Calculated properties

diamond-cubic germanium (space group No. 227), Ga_{Ge}-Si_{Ge} pair, at the measured lattice, charge -1, atom: Ga with 1 Si at 2.38 Å and 3 Ge at 2.43 Å, part of the defect | r2SCAN ΔSCF (remark: such values missed their lab check, which had only other elements; one k-point can split like atoms by about 0.3 eV) | Ga 2p core-level shift with respect to Ga_Ge in the -1 charge state -0.02 eV | initial-state contribution to the Ga 2p core-level shift relative to substitutional Ga on the Ge site in charge state -1 -0.01 eV | final-state contribution to the Ga 2p core-level shift relative to Ga on the Ge site in charge state -1 -0.01 eV
InAs (indium monoarsenide) (space group No. 216), fully relaxed (001)[100] shear deformation | r²SCAN (remark: past the peak, where the crystal may have given way) | ε⊥ (normal to the slip plane) at shear strain γ = 31.5% 11.5 %
gas-phase ligand-exchange reaction NbF₅ + In(CH₃)₃ → Nb(CH₃)F₄ + In(CH₃)₂F | transition-state theory with Eckart tunneling on r2SCAN-D4//ωB97X-D3(BJ) (remark: not checked against measurements; in ωB97M-V at 300 °C it's limited by the products' separation, so only an upper bound; overstated, as the saddle lies below the reactants) | log₁₀[k∞(100 °C)/(cm³ molec⁻¹ s⁻¹)] -14.9 | log₁₀[k∞(200 °C)/(cm³ molec⁻¹ s⁻¹)] -13.6 | log₁₀[k∞(300 °C)/(cm³ molec⁻¹ s⁻¹)] -12.8 | log₁₀[k∞(400 °C)/(cm³ molec⁻¹ s⁻¹)] -12.4
substitutional Mo on the Co sublattice at the Σ5 (310)/[001] STGB in fluorite CoSi₂, Co substitutional site, 1.8 Å off the boundary plane, 1 solute/0.89 nm² | r²SCAN (remark: not checked against measurements; a lower, rearranged form isn't counted) | segregation energy from its most stable form, off the lattice sites beside an empty Co site, in bulk CoSi2 (negative if bound) -1.14 eV
rhombohedral lanthanum aluminium oxide, point defect W_{La}, best-case growth conditions for incorporation, μ_W = 0 eV and μ_La = -4.83 eV with the elemental standard states as zero | r2SCAN with HSE06 band edges (remark: not checked against measurements) | charge-state +3 formation energy (EF at the VB maximum) -4.35 eV | charge-state +2 formation energy (EF at the VB maximum) -1.54 eV | charge-state +1 formation energy (EF at the VB maximum) 0.63 eV | charge-state 0 formation energy (EF at the VB maximum) 4.45 eV | charge-state -1 formation energy (EF at the VB maximum) 9.17 eV | charge-state -2 formation energy (EF at the VB maximum) 14.42 eV
hydroxylated anatase TiO₂ (001) facet with 4.7 singly coordinated OH groups per nm², O atom (in C4H8O; bonded to C, and to Ti of the surface; accepting an H bond from O) of reacted butanal (turned into C4H9O2 (with OH from the slab, on Ti)), adsorbate coverage of 0.78 per nm² | PBEsol ΔSCF on r2SCAN+rVV10 geometries (remark: the real surface's full reconstruction is left out; other products may be lower) | binding energy Eb of the oxygen 1s level with respect to the vacuum level of the surface without adsorbates (calibrated to one measured line) 536.91 eV | oxygen 1s core-electron binding energy shift (ΔCEBE) from the same level in the substrate 1.22 eV
ordered Mg₀.₅Zn₀.₅Se (space group No. 115), point defect Clᵢ, alloy with an ordered atomic arrangement | DD-RSH-CAM (remark: a lower state may be missing; a charge may not be stable; the guest may have taken a host atom's site; this method missed its lab check) | trap level Et − Ev (2+/+) 0.13 eV | trap depth Ec − Et (2+/+) 3.62 eV
SrTiO₃(001) (tetragonal, SrO-terminated), bare before adsorption of 0.8 HCl per nm², simulation cell with a 1.21 nm² cross-section parallel to the surface | HSE06//r2SCAN+rVV10 | vacuum-level shift ΔE_vac from the unmodified surface, with the slab-interior potential as reference 1.14 eV
first transition state in the aqueous cleavage of the Si-O bond of Si(CH3)2-O in the ring Si(CH3)2O(SiH2O) (a cluster model of a low-k organosilicate) by water, 3 further explicit waters, in pure water, associative path; at this point: Si-O forms | ωB97M-V/SMD//B3LYP-D4 | WBI of the Si–O bond to the leaving group 0.63 | central Si atomic charge (IAO) 1.68 e | intrinsic atomic orbital (IAO) charge of the departing oxygen -1.05 e | Si-O Wiberg bond order (forming bond) 0.09
B–O bond breaking by OH⁻(aq) in the B(OH)₂-OSi(OH)₃ cluster model of borosilicate glass, no explicit water beyond the model, etchant concentration 1 mol·L⁻¹, associative mechanism | r2SCAN-D4/SMD//B3LYP-D4 (remark: this method missed its lab check; with so few waters the barrier may be far off) | Gibbs free energy barrier at 25 °C (largest rise from the reactants or any preceding minimum) 52.7 kJ/mol | log10(k_Eyring/s⁻¹) per bond at 25 °C with 1 mol/L etchant 3.6
gas-phase ligand exchange AlF3 + Al(N(CH3)2)3 → Al(N(CH3)2)F2 + Al(N(CH3)2)2F | r2SCAN-D4//ωB97X-D3(BJ) (remark: not checked against measurements) | ΔH_rxn at 298 K -25.8 kJ/mol
Al₂O₃ on InGaZnO₄ (both amorphous), O vacancy with added F (charge +1; 0.7 Å into the amorphous Al2O3 from the interface; nearest its centre are F at 0.0 Å, Al at 1.9 Å and Al at 1.9 Å) in a stack | PBEsol on HSE06 geometries (remark: atoms' shifts narrowly missed their lab check; one small model of the interface; includes a wider rearrangement of the stack) | initial-state O 1s BE shift due to the defect for the atom with the 3rd highest of 3 distinct values 2.8 Å from its center 0.08 eV | defect-induced initial-state O 1s binding-energy shift for one atom 2.8 Å from the defect center (2nd highest value among 3 site types at that distance) 0.14 eV | defect-induced O 1s XPS binding energy shift in the initial-state approximation for the one atom of the highest-valued of 3 types located 2.8 Å from the center of the defect 0.54 eV | defect-induced In 3d core-level binding-energy shift without final-state effects, for an individual atom 2.9 Å from the defect centre 0.14 eV | defect-induced Al 2p core-level binding-energy shift without final-state effects, for an individual atom 2.9 Å from the defect centre 0.23 eV | initial-state ΔBE(O 1s) due to the defect (single atom, lower ΔBE of 2 site types 3.2 Å from defect center) 0.46 eV
a-InZnO (In:Zn = 2:1), O atom (bonded to 2 In and 1 Zn; 1.74 Å from the defect) at interstitial H (charge +1; as a hydroxyl; nearest metals Zn at 2.3 Å, In at 2.6 Å, In at 2.7 Å, In at 2.8 Å and In at 3.0 Å) | r²SCAN (remark: such values missed their lab check; a learned potential made the glass) | ¹⁷O quadrupolar coupling constant C_Q 4.45 MHz | quadrupole asymmetry parameter η 0.19
monoclinic hafnium(IV) oxide (space group No. 14), Sr_{Hf}-Zr_{Hf} pair, charge -1, spin 1/2, about C1 symmetry, nucleus: Hf with 7 O at 2.04 to 2.21 Å, 3.09 Å from the atom with the most spin | r2SCAN on HSE06 geometries (remark: the isotropic part lacks core polarization) | ¹⁷⁷Hf isotropic hyperfine parameter a_iso -7.20 MHz | ¹⁷⁷Hf anisotropic hyperfine parameter b (A∥ = a + 2b) -0.33 MHz
a P vacancy near the interface of HfO2 on In-terminated InP(001), 4.9 Å into the InP from interface 2, the lower cation-terminated (001) face of InP against HfO2, at a site bonded to 4 In | HSE (remark: one site in one model) | total spin magnetization in charge state +1 0.00 Bohr magnetons | shortest In···In separation across the vacancy, charge state +1 3.15 Å
a-Ta₂O₅ (4.7 OH/nm²), C atom (in C8H19N2Ta; bonded to 2 H, N and C; C-N 1.46 Å, C-C 1.52 Å) of the adsorbed product of the step O-H* + O-Ta(NtBu)(NEt2)2* → (O)2Ta(NtBu)(NEt2)* + HNEt2 (earlier: Ta(NtBu)(NEt2)3 binds at O-H and loses NEt2 as HNEt2), adsorbate coverage of 0.79 per nm² | HSE06 ΔSCF on r2SCAN+rVV10 geometries (remark: its lab check passed, but had no case like this; one small patch, and a learned potential made the glass; the surface is metastable, as it has a lower form; the product may have lower forms) | binding energy Eb of the carbon 1s level with respect to the vacuum level of the surface without adsorbates (calibrated to one measured line) 290.05 eV
layered hexagonal (held flat) GaN with Be on 4.17% of the cation sites and Ge on 4.17% of the cation sites, stress-free, one quasi-random Ga44Be2Ge2N48 cell | r2SCAN+rVV10 | effective coordination of Ga atoms 3.5 | mean bond length of gallium atoms 1.928 Å | effective coordination of Be atoms 3.0 | mean bond length of beryllium atoms 1.730 Å | effective coordination of Ge atoms 3.6 | mean bond length of germanium atoms 1.878 Å
oxidative addition (OA) saddle point of the gas-phase reaction RhCl₃ + H₂S → RhH(SH)Cl₃, along the triplet reaction path | ωB97X-D3(BJ) | magnitude of the imaginary vibrational frequency 768 cm⁻¹ | r_Cl–S (extra reactant–reactant bond) 4.42 Å | MBO(Cl–S) for the additional bond between reactants 1 and 2 0.15 | Hirshfeld partial charge summed over the first reactant's atoms -0.19 e | total spin population on the atoms of the first reactant 1.52
m-ZrO₂ (111) slab in vacuum (P21/c, 6 cation layers), bare, doped with 1 Al for Zr and 1 interstitial H per 49 Å² cell, dopants in the middle layers | one-shot HSE06 on r2SCAN+rVV10 orbitals and geometries (remark: not checked against measurements; the k-mesh can miss a band edge) | IP (surface with the higher vacuum level) 7.84 eV | ionization energy of the surface with the lower vacuum level 7.66 eV | electron affinity (EA) at the higher-vacuum-level face 2.57 eV | electron affinity (EA) on the lower-vacuum-level side 2.40 eV | calculated energy gap (counting any surface states) 5.3 eV
clean Ru(0001), band of the symmetric Ti-Cl stretch of Cl bonded to Ru and Ti (mixed with the Ru-Cl stretch of Cl bonded to Ru and Ti; one mode per cell) at the reacting site before the step TiCl3* → TiCl2* + Cl* (earlier: TiCl4 dissociates at its bond to Cl), cell covering 1.0 square nanometres | GGA-PBEsol (remark: such values missed their lab check in r2SCAN+rVV10) | band position (harmonic approximation) 311 cm⁻¹
the aqueous cleavage of the B-N bond of B(NH2)(OH)-NHB(NH2)2 (a cluster model of boron nitride) by HF, 3 further explicit waters, etchant at 1 mol/L, associative path | ωB97M-V/SMD//B3LYP-D4 (remark: this method missed its lab check) | IM3 adduct electronic energy (vs. free reactants) -64.0 kJ/mol | electronic energy of TS4 (B–N bond cleavage) relative to the separated reactants -40.8 kJ/mol | electronic energy change from the isolated reactants to the product complex -129.8 kJ/mol
organosilicate glass (SiCOH) with CH2 as a quarter of its bridges (modelled as Si32C16O48H32), reaction Si-O + H2S → Si-SH + H-O of one molecule with one Si-O bond, at one 1.63 Å bond picked for a low transition state, with the attacked Si bonded to 3 O and 1 C, and the leaving O to 2 Si at an angle of 138° to the bond, in the product | r2SCAN+rVV10 (remark: the glass is a bond-switching model) | Si–O distance for the scissile bond (attacked to departing atom) 3.87 Å | interatomic distance from the attacked Si center to the S of the reacting molecule 2.11 Å | separation of the migrating hydrogen from the molecule-derived sulfur 2.07 Å | distance between the leaving O and the transferred H 0.98 Å
step SiCl₃CH₃* → CH₃* + SiCl₃* on the (131) surface of C54-TiSi₂ (a < b < c) with Si/Ti termination | harmonic transition-state theory on RPBE//rev-vdW-DF2 (remark: the path may rise further; only an estimate, as no saddle converged; further bonds break past the saddle) | log10(kf/s⁻¹) at 200 °C 2.1 | log10(kf/s⁻¹) at 300 °C 3.7 | log10(kf/s⁻¹) at 400 °C 4.9 | log10 of the reverse rate constant in s⁻¹ at 300 °C, per site at unit coverages -1.4 | log10 of the reaction probability per incident gas molecule at 300 °C -13.2
interstitial H in amorphous In2O3 (in cells of 150 atoms), simulation cell of 150 atoms, sample ID 3, Fermi level at the conduction band bottom, energies vs. ½H₂ | HISS (remark: a learned potential made the glass; the activation energy is too high, to judge by measurements on In-Ga-Zn oxides) | E_form,min + E_mig (long-range), charge +1 0.04 eV